Crystal & Symmetry & Case & Method & Remark & Result & lab value \\
\hline
HfSnS4 & C2/m & sheet, 1 layer & PBE+D3(BJ) & - & ionization potential 6.53 eV & - \\
Al4PSbAs2 & I-4, No. 82 & - & r²SCAN & doubtful: it includes the strain energy of another functional's geometry & heat of formation -0.54 eV per atom & - \\
AlBN2 & P3m1 & Pb substituting for Al, 1 in 9 & r²SCAN & doubtful: it includes the strain energy of another functional's geometry & energy of substitution 9.44 eV & - \\
cobalt gold silicide (CoAuSi4) & R-3m, No. 166 & (11-20) surface plane, 5.9 Å thick & GGA-PBEsol & - & work function Φ 4.77 eV & - \\
sodium lithium chromium fluoride (NaLiCr2F8) & Immm, No. 71 & - & GGA-PBE & - & magnetic moment per atom 0.50 μB/atom & - \\
ScInCS & P3m1 & neutral C vacancy, 36-atom cell & r2SCANh & - & calculated energy of the lowest unoccupied state relative to the highest occupied state 0.716 eV; net spin magnetization integrated over the cell 2 Bohr magnetons; highest spin moment of any atom 0.594 Bohr magnetons & - \\
indium gallium aluminum arsenide (InGaAlAs3) & P3m1, No. 156 & (11-20) surface plane, 4.2 Å thick & GGA-PBEsol & - & calculated direct gap Eg,dir 1.857 eV & - \\
TiNbRu2 intermetallic & P4/mmm, No. 123 & - & GGA-PBE & - & electronic density of states near the Fermi level (within about 0.2 eV) 0.747 states/eV per atom; mean Fermi velocity ⟨vF⟩ 3.543 10⁵ m/s & - \\
SnGe4STe4 & Cm, No. 8 & neutral Te vacancy defect (site 1 of 4), 30 atoms per supercell & GGA-PBE & - & mean outward relaxation of the nearest neighbours around the defect -0.151 Å; maximum host-atom displacement Δr_max 0.706 Å & - \\
calcium magnesium antimonide (CaMg2Sb2) & P-3m1, No. 164 & (0001) surface plane, 7.5 Å thick & r²SCAN & - & CBM depth below vacuum 2.26 eV & - \\
Bi2Sb2S3Te3 & - & sheet & GGA-PBE & - & CBM depth below vacuum 4.78 eV & - \\
MnV & Pm-3m & In substituting for V, 1 in 16 & PET-MAD-S 1.6 (machine-learned potential) & - & energy of substitution 1.63 eV & - \\
GeSiO4 & P21/c & - & AM05 & - & calculated bandgap 2.68 eV & - \\
tin zinc oxide (Sn3ZnO4) & Pmm2, No. 25 & - & r2SCAN+D3(BJ) & - & directional harmonic mean hole mass ⟨1/mh*⟩⁻¹ 0.544 m0 & - \\
SnPS3 & - & free-standing 2D crystal & GGA-PBE & - & calculated largest spacing between adjacent energy levels near the Fermi level 1.597 eV; calculated energy of the lowest unoccupied state relative to the highest occupied state 1.597 eV & - \\
ZnSiSb2 (11-20) surface & R3m, No. 160 & 6.4 Å thick & PET-OMAD-S (machine-learned potential) & - & surface formation energy 0.43 J/m² & - \\
Ag3PdZn4 intermetallic & R-3m, No. 166 & - & GGA-PBEsol & - & average volume per atom 15.0 Å^3/atom & - \\
LiNiSSe (11-20) surface & P3m1, No. 156 & 3.5 Å thick & GGA-PBE & doubtful: it includes the strain energy of another functional's geometry & surface formation energy 0.30 J/m² & - \\
lead fluoride (PbF2) & Fm-3m, No. 225 & (111) surface plane, 10.2 Å thick & HSE06@PBE & - & calculated bandgap 5.56 eV & bulk PbF2 (CaF2 type, Fm-3m): band gap 5.0 eV (approximate) \\
CuGaPCl (11-20) surface & R3m, No. 160 & 5.8 Å thick & SevenNet-l3i5+D3(BJ) (machine-learned potential) & - & surface formation energy 0.65 J/m² & - \\
CaMn2Si4O12 & C2, No. 5 & neutral O vacancy defect (site 3 of 6), 38 atoms per supercell & HSE & - & net spin magnetization integrated over the cell 16 Bohr magnetons; highest spin moment of any atom 3.876 Bohr magnetons & - \\
LuAl3 intermetallic & P63/mmc, No. 194 & (0001) surface plane, 9.2 Å thick & BLYP & - & electronic density of states near the Fermi level (within about 0.2 eV) 0.668 states/eV per atom & - \\
titanium vanadium carbide (Ti2VC3) & Immm, No. 71 & - & GGA-PBEsol & - & electronic density of states near the Fermi level (within about 0.2 eV) 0.331 states/eV per atom & - \\
willemite-II silicon nitride & - & Si-site In, x_In = 16.7% & TASK & - & calculated largest spacing between adjacent energy levels near the Fermi level 4.431 eV; calculated energy of the lowest unoccupied state relative to the highest occupied state 0.000 eV & undoped Si3N4 (amorphous): band gap 5.0 eV (approximate value) \\
cobalt monoboride (CoB) & Pnma, No. 62 & (001) surface plane, 3.9 Å thick & LDA & - & surface formation energy 3.72 J/m² & - \\
mercury zinc oxide (HgZnO2) & Cmmm, No. 65 & (110) surface plane, 18.3 Å thick & PBE+D4 & - & ionization potential 5.75 eV & - \\
indium aluminum nitride (In3AlN4) & Pmc21, No. 26 & - & LDA & - & average volume per atom 13.8 Å^3/atom & - \\
AlBSb2 & R3m, No. 160 & - & GGA-PBE & - & electronic density of states near the Fermi level (within about 0.4 eV) 0.069 states/eV per atom & - \\
Ge & P43212 & (001) surface, 3.6 Å film, hydrogen-capped & HSE & - & calculated bandgap 3.60 eV & - \\
MgCdCl2Br2 & Cm & - & PBE+D3(BJ) & - & cell parameter a 12.47 Å; unit-cell parameter b 3.818 Å; c-axis length 6.624 Å; calculated density 3.953 g/cm3; mean nearest-neighbor separation 2.596 Å; conventional unit cell angle β 101.9 ° & - \\
Hf3C2N (110) surface & I4/mmm, No. 139 & 4.6 Å thick & r²SCAN & doubtful & work function Φ 2.55 eV & - \\
vanadium tungsten nitride (VWN2) & Imm2, No. 44 & (100) surface plane, 7.0 Å thick & GGA-PBEsol & - & surface formation energy 2.98 J/m² & - \\